{"compound": "vacancy-ordered double perovskite Rb₂PtI₆", "system": "(111) surface plane, against: TiO2", "method": "band alignment (HSE06, as a correction to r2SCAN+rVV10)", "remark": "about 0.6 eV less on a face of like energy", "electron barrier height Φe from rutile-phase TiO₂ at the lowest-energy face calculated with HSE06 [eV]": -0.02}
{"compound": "orthorhombic RbSnBr₃", "space_group": "Pnma", "system": "(010) surface plane, against: TiO2", "method": "band alignment (HSE06, as a correction to r2SCAN+rVV10)", "electron barrier height Φe from rutile-phase TiO₂ at the lowest-energy face calculated with HSE06 [eV]": 1.94, "HSE06 hole injection barrier from rutile TiO₂ [eV]": -3.77, "HSE06 minimum band offset relative to rutile TiO₂ [eV]": -3.77}
{"compound": "chalcopyrite CdGeAs₂", "space_group": "I4̄2d", "system": "(110) surface plane, against: TiO2", "method": "band alignment (HSE06, as a correction to r2SCAN+rVV10)", "electron barrier height Φe from rutile-phase TiO₂ at the lowest-energy face calculated with HSE06 [eV]": 0.34, "HSE06 hole injection barrier from rutile TiO₂ [eV]": -3.21, "HSE06 minimum band offset relative to rutile TiO₂ [eV]": -3.21}
{"compound": "Rb3Rh2I9", "space_group": "P63/mmc", "system": "(10-10) surface, against: TiO2", "method": "band alignment (HSE06, as a correction to r2SCAN+rVV10)", "remark": "about 0.3 eV less on a face of like energy", "electron barrier height Φe from rutile-phase TiO₂ at the lowest-energy face calculated with HSE06 [eV]": 0.87}
{"compound": "NaYS4", "space_group": "P4/nbm", "system": "(001) surface, against: TiO2", "method": "band alignment (HSE06, as a correction to r2SCAN+rVV10)", "electron barrier height Φe from rutile-phase TiO₂ at the lowest-energy face calculated with HSE06 [eV]": 4.32, "HSE06 hole injection barrier from rutile TiO₂ [eV]": -5.82, "HSE06 minimum band offset relative to rutile TiO₂ [eV]": -5.82}
{"compound": "rhombohedral AlGeSe", "space_group": "R3̄m", "system": "(0001) surface plane, against: TiO2", "method": "band alignment (HSE06, as a correction to r2SCAN+rVV10)", "electron barrier height Φe from rutile-phase TiO₂ at the lowest-energy face calculated with HSE06 [eV]": 1.58, "HSE06 hole injection barrier from rutile TiO₂ [eV]": -3.59, "HSE06 minimum band offset relative to rutile TiO₂ [eV]": -3.59}
{"compound": "monoclinic YScBr₃", "space_group": "C2/m", "system": "(201̄) surface plane, against: TiO2", "method": "band alignment (HSE06, as a correction to r2SCAN+rVV10)", "electron barrier height Φe from rutile-phase TiO₂ at the lowest-energy face calculated with HSE06 [eV]": 1.80, "HSE06 hole injection barrier from rutile TiO₂ [eV]": -4.10, "HSE06 minimum band offset relative to rutile TiO₂ [eV]": -4.10}